Computed values

[MACE-MPA-0 (machine-learned potential)] Co₂Ni₃Ru₃Ge₂Si₆ (space group #1): energy of mixing from CoNi3GeSi3 and CoRu3GeSi3 in the R3 structure = -5.047 meV/atom